Calculated properties

The band of the skeletal bend at CH bonded to two C and Ru (mixed with the antisymmetric Ru-C stretch of CH bonded to two C and Ru; the 3rd highest in wavenumber of 4 such; 2 modes per cell) at the reacting site after the step RuCp2 → C10H9Ru* + H* (RuCp2 dissociates at a C-H bond of a ring) on adsorbate-free Ru(0001) (simulation cell of 1.0 nm²) was studied in PBEsol (remark: not checked against measurements; the product may have lower forms), where its out-of-plane IR intensity per cell equals 0.0 km/mol.
The band of the O-H stretch of OH bonded to Hf and Si (one mode per cell) at the reacting site after the step O-H* + Hf(OiPr)4 → O-Hf(OiPr)3* + iPrOH on Q³ α-cristobalite SiO2(101) surface (4.9 SiOH nm⁻²) (simulation cell of 1.6 nm²) was studied in PBEsol (remark: not checked against measurements; another conformer than in r2SCAN+rVV10; the product may have lower forms), where its out-of-plane IR intensity per cell equals 68 km/mol.
Within r2SCAN+rVV10, the band of the umbrella of CH3 bonded to Si (2 modes per cell) at the reacting site before the step O-H* + O-SiMe2(NMe2)* → (O)2SiMe2* + HNMe2 (earlier: SiMe2(NMe2)2 binds at O-H and loses NMe2 as HNMe2) on OH-terminated α-Al2O3(0001) with 15.3 bridging OH nm⁻² (simulation cell of 1.4 nm²) (remark: not checked against measurements) is found to have an out-of-plane IR intensity per cell of 19 km/mol.
Within PBEsol, the band of the bend of NH bonded to Mo and N (mixed with the rock of NH2 bonded to N; the higher in wavenumber of 2 such; one mode per cell) at the reacting site after the step N-MoF5* + N2H4 → N-MoF4(NHNH2)* + HF (earlier: MoF6 binds at N-H and loses F as HF; one surface proton had also moved) on β-Si3N4(0001) with 6.0 NH2 and 6.0 NH per nm² (1.5 nm² cell) (remark: not checked against measurements; the product may have lower forms; rough, from few k-points) is found to have an I_IR per cell (in-plane, x + y) of 0.7 km/mol.
Within rev-vdW-DF2, the band of the Si-H stretch of SiH bonded to two Ge and Si (one mode per cell) at the reacting site after the step SiH2Cl2(g) → SiHCl2* + H* (at the two atoms of one dimer (bare Si and bare Si)) on clean Si0.25Ge0.75(001)-2×1 (2.5 nm² cell) (remark: not checked against measurements; the product may have lower forms) is found to have an out-of-plane IR intensity per cell of 11 km/mol.
Within r2SCAN+rVV10, the band of the La-O stretch of O bonded to Hf and three La (the higher in wavenumber of 2 such; one mode per cell) at the reacting site after the step O-H* + O-HfCl3* → (O)2HfCl2* + HCl (earlier: HfCl4 binds at O-H and loses Cl as HCl) on hydroxylated (0001) surface of hexagonal La2O3 with 10.0 OH groups per square nanometer (simulation cell of 1.2 nm²) (remark: not checked against measurements; one of several forms of this termination; the product may have lower forms; less sure, as it couples to atoms that were held) is found to have an out-of-plane IR intensity per cell of 31 km/mol.
The band of the W-O stretch of O bonded to Hf and three W (the 3rd highest in wavenumber of 3 such; one mode per cell) at the reacting site after the step HfCl4 → HfCl3* + Cl* on W(110) bearing 0.5 ML O at threefold hollow sites in a (2×1) arrangement (simulation cell of 1.1 nm²) was studied in PBEsol (remark: not checked against measurements; the product may have lower forms), where its out-of-plane IR intensity per cell equals 0.1 km/mol.
Within r2SCAN+rVV10, the band of the umbrella of CH3 bonded to C (mixed with the antisymmetric deformation of CH3 bonded to C; the higher in wavenumber of 2 such; one mode per cell) at the reacting site before the step Et* → CH2=CH2* + H* (earlier: Et is adsorbed alone) on adsorbate-free Mo(110) (simulation cell of 1.1 nm²) (remark: not checked against measurements) is found to have an out-of-plane IR intensity per cell of 3.7 km/mol.
Within PBEsol, the band of the symmetric Hf-N stretch of N bonded to two C and Hf (mixed with the rock of CH3 bonded to N; symmetric N-C stretch of CH3 bonded to N; one mode per cell) at the reacting site after the step O-H* + Hf(NMe2)4 → O-Hf(NMe2)3* + HNMe2 on AlN(10-10) passivated with one OH group on every outermost Al and one H atom on every outermost N (simulation cell of 0.9 nm²) (remark: not checked against measurements; the product may have lower forms; rough, from few k-points) is found to have an I_IR per cell (in-plane, x + y) of 21 km/mol.
The band of the N-C stretch of CH3 bonded to N (mixed with the C-C stretch of CH3 bonded to C; the lower in wavenumber of 2 such; one mode per cell) at the reacting site after the step O-H* + Hf(NEtMe)4 → O-Hf(NEtMe)3* + HNEtMe on OH/H-terminated Ge(100)-(2×1) (one of each per dimer, all OH on the same side of the dimer row) (simulation cell of 1.3 nm²) was studied in PBEsol (remark: not checked against measurements; the product may have lower forms), where its out-of-plane IR intensity per cell equals 1.5 km/mol.
The band of the rock of GeH3 bonded to Si (mixed with the motion of the slab's own bonds; 4 modes per cell) at the reacting site after the step Ge2H6(g) → GeH3* + GeH3* (at the two atoms of one dimer (bare Si and bare Si)) on otherwise H-covered Si0.5Ge0.5(001)-2×1 (2.5 nm² cell) was studied in rev-vdW-DF2 (remark: not checked against measurements; the product may have lower forms), where its out-of-plane IR intensity per cell equals 0.9 km/mol.
Within r2SCAN+rVV10, the band of the bend of GeH bonded to three Ge (2 modes per cell) at the reacting site after the step AsH3(g) → AsH2* + H* (at the two atoms of one dimer (bare Ge and bare Ge)) on clean Si(001)-2×1, with its top two layers of Ge (2.4 nm² cell) (remark: not checked against measurements; the product may have lower forms) is found to have an out-of-plane IR intensity per cell of 0.7 km/mol.
Within rev-vdW-DF2, the band of the Ir-O stretch of O bonded to Ir and Mo (mixed with the Mo-Cl stretch of Cl bonded to Ir and Mo; one mode per cell) at the reacting site after the step MoO2Cl2 → MoOCl2* + O* on adsorbate-free Ir(111) (simulation cell of 1.0 nm²) (remark: not checked against measurements; the product may have lower forms) is found to have an out-of-plane IR intensity per cell of 0.5 km/mol.
The band of the symmetric C-H stretch of CH3 bonded to Si (3 modes per cell) at the reacting site after the step O-H* + SiMe3(NMe2) → O-SiMe3* + HNMe2 on GaAs(110), with one OH on each top Ga and one H on each top As (1.4 nm² cell) was studied in PBEsol (remark: not checked against measurements; the product may have lower forms), where its out-of-plane IR intensity per cell equals 1.3 km/mol.
The band of the antisymmetric C-H stretch of CH3 bonded to N (the lower in wavenumber of 2 such; one mode per cell) at the reacting site after the step SiMe3(NMe2) → SiMe3* + NMe2* on bare InP(110) (1.5 nm² cell) was studied in PBEsol (remark: not checked against measurements; the product may have lower forms; rough, from few k-points), where its I_IR per cell (in-plane, x + y) equals 56 km/mol.
The band of the O-H stretch of hydrogen-bonded OH bonded to two Hf (the higher in wavenumber of 2 such; one mode per cell) at the reacting site after the step O-H* + MoF6 → O-MoF5* + HF on hydroxylated monoclinic HfO2(-111), with 2.3 terminal OH and 2.3 bridging OH per nm² (1.3 nm² cell) was studied in PBEsol (remark: not checked against measurements; other bonds also changed, which the equation doesn't show; the product may have lower forms), where its out-of-plane IR intensity per cell equals 87 km/mol.
Within r2SCAN+rVV10, the band of the antisymmetric deformation of CH3 bonded to N (the higher in wavenumber of 2 such; 2 modes per cell) at the reacting site before the step NMe2* + H* → HNMe2 (earlier: HNMe2 dissociates at a bond to H) on adsorbate-free Rh(111) (simulation cell of 1.0 nm²) (remark: not checked against measurements) is found to have an out-of-plane IR intensity per cell of 4.0 km/mol.
Within r2SCAN+rVV10, the band of the in-plane vibration of H bonded to three Cu (the lower in wavenumber of 2 such; one mode per cell) at the reacting site after the step aniline → NHPh* + H* (aniline dissociates at a bond to H) on adsorbate-free Cu(111) (simulation cell of 0.9 nm²) (remark: not checked against measurements; the product may have lower forms) is found to have an out-of-plane IR intensity per cell of 0.1 km/mol.
The band of the antisymmetric Mo-O stretch of O bonded to Mo (one mode per cell) at the reacting site before the step O-H* + O-MoO2Cl* → (O)2MoO2* + HCl (earlier: MoO2Cl2 binds at O-H and loses Cl as HCl) on a-InGaZnO4 (6.9 OH/nm²) (simulation cell of 1.2 nm²) was studied in r2SCAN+rVV10 (remark: not checked against measurements; one small patch, and a learned potential made the glass), where its out-of-plane IR intensity per cell equals 37 km/mol.
Within rev-vdW-DF2, the band of the Zn-O stretch of OH2 bonded to Zn (mixed with the antisymmetric Zn-O stretch of OH bonded to three Zn; 4 modes per cell) on hydroxylated wz-ZnO(10-10) (surface densities in nm⁻²: terminal OH 3.0, bridging OH 3.0, H2O 3.0) (simulation cell of 1.3 nm²) (remark: not checked against measurements) is found to have an out-of-plane IR intensity per cell of 23 km/mol.